Calculated properties

Q: What does B3LYP-D4/C-PCM give for the sixth transition state in the aqueous cleavage of the Si-N bond of Si(NH2)3-N(SiH3)2 (a cluster model of silicon nitride) by H3PO4 (3 further explicit waters, etchant at 1 mol/L, associative path; at this point: Si-N breaks)?
A: The Si(central)–N(leaving) bond length is 2.592 angstrom and the imag. freq. (abs. value) is 120 1/cm.

Task: estimate the rev-vdW-DF2 result for Mo(NMe2)4 adsorbed on Ru(0001), with a quarter layer of O in hcp hollows (2×2) (associative (non-dissociative) adsorption at 0.99 nm⁻²) (remark: not checked against measurements; partly dissociated, with a bond stretched by over 18%).
Answer: adsorbate binding energy Eb (more negative = stronger binding) -2.96 eV

Task: estimate the DFT-HSE06 result for an O vacancy in a stack of amorphous HfO2 between TaN(001) electrodes (5.7 Å from the electrode's outer plane at interface 1, in the amorphous HfO2, at a site bonded to 4 Hf, 8.0×10¹³ per cm²) (remark: one site in one model; not checked against measurements).
Answer: formation energy at the metal gate Fermi level, chemical potential from O2 molecules 5.92 eV, O scavenging energy, site to electrode interstitial (negative if favorable) 5.39 eV, reaction energy for O scavenging from this site by an existing N vacancy in the electrode (negative = exothermic) 4.39 eV and O transfer energy from this site to the nearer interface (negative = favourable) 0.88 eV

Task: estimate the DFT-r2SCAN result for hexagonal GaMg2 [No. 190] (relaxed using the r2SCAN functional).
Answer: ρ₀λ product along a (constant mean free path approximation) 25.3 ×10⁻¹⁶ Ω m², ρλ along the c axis at constant λ 14.8 ×10⁻¹⁶ Ω m² and ρ×λ figure of merit (constant mean free path, from the isotropic average of the conductivity tensor) 20.5 ×10⁻¹⁶ Ω m²

Task: estimate the rev-vdW-DF2 result for CNCO_ads on cobalt (0001).
Answer: minimum bond length from adsorbed-species carbon to surface cobalt 1.88 angstrom, longest C-N bond length in the adsorbate 1.34 angstrom and adsorbate C–O bond length 1.18 angstrom

Task: estimate the DD-PBE0 result for V_O defect in amorphous In-Zn oxide, In/Zn = 1/1 (EF − E_CBM = 0, Δμ = 0 with respect to ½O2) (remark: a learned potential made the glass; not checked against measurements).
Answer: σEf at the most stable site, over samples, q = +2 0.24 eV and σEf at the most stable site, over samples, q = 0 0.20 eV

Q: What does PBEsol (partly with r2SCAN force constants) + T-matrix and Boltzmann transport give for an interstitial hydrogen atom in wurtzite GaN [No. 186] (-1 charge state, excluding phonon scattering by free carriers, isotropic average) (remark: the same calculation in r2SCAN missed its lab check on dopants that give free carriers; the defect's scattering is probably a little low)?
A: The phononic thermal conductivity at 300 K with 1 × 10¹⁷ defects per cubic centimeter is 224 W/(m·K), the phonon heat conductivity for 1 × 10¹⁸ defects per cubic centimetre at 300 K is 223 W/(m·K), the phononic thermal conductivity at 300 K with 1 × 10¹⁹ defects per cubic centimetre is 211 W/(m·K), the lattice thermal conductivity at 300 K for a defect concentration of 1 × 10²⁰ cm⁻³ is 150 W/(m·K) and the lattice thermal conductivity at 300 K for a defect concentration of 1 × 10²¹ cm⁻³ is 62.8 W/(m·K).

Q: What does r2SCAN+rVV10//rev-vdW-DF2 give for the reaction Cu(Cp)* + H* → Cu* + CpH* on Cu(111) (remark: this method puts whole depositions too far uphill)?
A: The ΔrE for separately adsorbed species is 0.73 eV.

Task: estimate the ωB97X-D3(BJ) result for gaseous WCl5(NHMe2)⁻ (triplet, anion of: pentachloro(dimethylamine)tungsten).
Answer: θ_max(Cl–W–N) 173 deg

Q: What does DFT-r2SCAN give for β-Ga2O3:In (C2/m) with [In] = 3.2×10²¹ cm⁻³ (8.33% of the Ga sites) (periodic array of neutral dopants, site beside 6 O, at the undoped r2SCAN lattice) (remark: not checked against measurements)?
A: The mean linear eigenstrain of the cell is 0.891 %, the lattice strain along a if the cell were freed is 0.912 %, the lattice strain along b if the cell were freed is 1.135 %, the lattice strain normal to a and b if the cell were freed is 0.626 %, the relative change in lattice parameter per unit dopant concentration is 2.81 Å^3 and the computed lattice-strain component of ΔEg upon doping is -0.210 eV.

Q: What does DFT-r2SCAN give for interstitial Zr in monoclinic HfO2 [P21/c] (in the lowest form on its migration path) (remark: a rival form or path lies close; not checked against measurements)?
A: The lowest principal value of the elastic dipole tensor for q = +2, EF = E_VBM (positive = expansive) is 1.3 eV, the second-largest principal value of the elastic dipole tensor Pij at q = +2 with the Fermi level at the valence band edge (positive sign for expansion) is 18.7 eV and the maximum eigenvalue of the elastic dipole tensor Pij for q = +2 and EF = E_VBM (positive = expansive) is 30.2 eV.

Q: What does a collision-limit estimate on r2SCAN-D4//PBE0-D3(BJ) give for the gas-phase reaction Ca(EtCp)2 → Ca(EtCp) + EtCp (remark: not checked against measurements)?
A: The log10 of the upper-bound first-order rate constant (s⁻¹) in the high-pressure limit at 200 °C is -21.0, the log10 of the upper-bound first-order rate constant (s⁻¹) in the high-pressure limit at 300 °C is -13.7 and the log10 of the upper-bound first-order rate constant (s⁻¹) in the high-pressure limit at 400 °C is -8.6.

Task: estimate the PBEsol on HSE06 geometries result for the model's 3 Si atoms bonded to three Si and one O in the Si0.75Ge0.25 in a stack of SiO2 on (001)-oriented Si0.75Ge0.25 strained to match the silicon lattice (remark: atoms' shifts narrowly missed their lab check; one small model of the interface; the alloy is an ordered stand-in; the frozen core made Si's shifts 12% too large in test molecules).
Answer: mean initial-state Si 2p BE shift vs. the mean line inside the Si0.75Ge0.25 0.30 eV, min. initial-state Si 2p CLS (vs. Si0.75Ge0.25 interior average) 0.01 eV and maximum initial-state chemical shift of the Si 2p binding energy from its average inside the Si0.75Ge0.25 0.57 eV

Q: What does DFT (LDA) give for Mg and Si co-doped wurtzite AlN (16.7% and 16.7% of cation sites, respectively) ((0001) film, 0% biaxial strain, one Al32Mg8Si8N48 SQS, single-domain) (remark: not checked against measurements)?
A: The stiffness matrix element C11 is 365 GPa, the stiffness matrix element C12 is 136 GPa, the stiffness matrix element C13 is 110 GPa, the stiffness matrix element C33 is 336 GPa and the stiffness matrix element C44 is 107 GPa.

Task: estimate the ωB97X-D3(BJ) result for gaseous TaHF3⁺ (singlet, cation of: trifluorohydridotantalum).
Answer: ZPE 0.387 eV, lowest harmonic frequency 158 1/cm and largest harmonic wavenumber 2068 1/cm

Q: What does harmonic transition-state theory on optB88-vdW//rev-vdW-DF2 give for the reaction SiH3OCH(CH2N(CH3)2)(CH3)* → dmap* + SiH3* on Ni/Si-terminated NiSi(010) (axes b < a < c) (dmap: 1-dimethylamino-2-propoxide) (remark: the same calculation in rev-vdW-DF2 missed its lab check on barriers; a pose with a barely broken bond is lower; the saddle has no imaginary mode on a rigid slab; the barrier may be too low, as DFT didn't follow the whole path; it probably has a faster way to split)?
A: The lg(k_rev/s⁻¹) at 300 °C, site-normalised, unit coverages is 5.2.